DFT results

monoclinic NaSr2AlP3 in C2/m / r2SCAN+rVV10 / total magnetic moment per atom 0.0 μ_B/atom
tetragonal ordered Cd0.25Zn0.75Se in I-42m / r2SCAN+rVV10 / total magnetic moment per atom 0.0 μ_B/atom
hexagonal Ta5N6 in P6_3/mcm / DFT (r2SCAN) / total magnetic moment per atom 0.0 μ_B/atom
Y5Ni2Sb in I4/mcm / DFT (PBEsol) / total magnetic moment per atom 0.0 μ_B/atom
monoclinic CaSc2Te4 in C2/m / r2SCAN+rVV10 / total magnetic moment per atom 0.0 μ_B/atom
trigonal Mg2Al2Se4S in P-3m1 / rev-vdW-DF2 / total magnetic moment per atom 0.0 μ_B/atom
tetragonal ScMo2O6 in P4_2/mnm / DFT (r2SCAN) / total magnetic moment per atom 0.3 μ_B/atom
hexagonal Sc10Ga3Sb3 in P-62m / DFT (r2SCAN) (remark: the magnetic order is undecided) / total magnetic moment per atom 0.0 μ_B/atom
tetragonal RbNb4HO5 in P4/mmm / DFT (r2SCAN) / total magnetic moment per atom 0.0 μ_B/atom
tetragonal CdSnAs2 in P-4m2 / r2SCAN+rVV10 / total magnetic moment per atom 0.0 μ_B/atom
In3SbTe3 in I4132 / r2SCAN+rVV10 / total magnetic moment per atom 0.0 μ_B/atom
tetragonal GdVO4 in I4_1/amd / r2SCAN+U / total magnetic moment per atom 0.0 μ_B/atom
orthorhombic Th2Hg3Sn3 in Pmmm / DFT (r2SCAN) / total magnetic moment per atom 0.0 μ_B/atom
FeGa2O4 in Imma / r2SCAN+U / total magnetic moment per atom 0.0 μ_B/atom
trigonal BaCaMgP2 in P3m1 / DFT (r2SCAN) / total magnetic moment per atom 0.0 μ_B/atom
orthorhombic Zr2Ni3 in Cmcm / DFT (r2SCAN) / total magnetic moment per atom 0.0 μ_B/atom
monoclinic Li3FeV4O12 in C2 / r2SCAN+U / total magnetic moment per atom 0.0 μ_B/atom
orthorhombic Sc2SiSe in Cmcm / r2SCAN+rVV10 / total magnetic moment per atom 0.0 μ_B/atom
ScNbNi2Sn2 in R3m / r2SCAN+rVV10 / total magnetic moment per atom 0.0 μ_B/atom
wolframite-type MnWO4 / r2SCAN+rVV10 / total magnetic moment per atom 0.0 μ_B/atom
orthorhombic CaPb2O3 in Pnma / DFT (r2SCAN) / total magnetic moment per atom 0.0 μ_B/atom
monoclinic Ba2Sn3S8 in C2/m / r2SCAN+rVV10 / total magnetic moment per atom 0.0 μ_B/atom
monoclinic ordered In0.25Ga0.75N in Cm / hybrid DFT (HSE06) / total magnetic moment per atom 0.0 μ_B/atom
tetragonal Ti3Pd4 in I4/mmm / DFT (r2SCAN) / total magnetic moment per atom 0.0 μ_B/atom